* Lu2N in P-3m1: DFT-PBEsol ab-plane electron-phonon resistivity at 300 K 36.79 micro-ohm cm, phonon-induced electrical resistivity in the c direction at 300 K 49.14 micro-ohm cm, λ_ep 0.429, electron MFP at 300 K 3.560 nm
* O8 P2 Sr1 Zr1 in C2/m: DFT-r2SCAN minimum optical phonon frequency ω_min at the Γ point (imaginary modes negative) -38.12 cm^-1, one-third of the trace of the high-frequency dielectric tensor 2.900, static refractive index n(0) averaged over directions 1.703
* Li2TlGaTe4 in I-4: DFT-HSE06 theoretical E_gap 1.67 eV
* Br1 Cl2 Ga1 in C2/m, external pressure of 6 GPa: r²SCAN+D3(BJ) (remark: without LO-TO splitting) top zone-centre optical mode 460 cm^-1